Computed values

We ran r2SCAN on Pd5AuSn3 (P6_3/mcm, no. 193) (pressure: 2.5 GPa) and found that its lattice constant a is 7.917 Å, its c-axis lattice parameter is 5.595 Å, its calculated density is 11.87 g/cm^3, its ⟨dNN⟩ is 2.678 Å, its shortest Pd nearest-neighbour distance is 2.622 Å and its longest Pd bond length in the first coordination shell is 3.104 Å.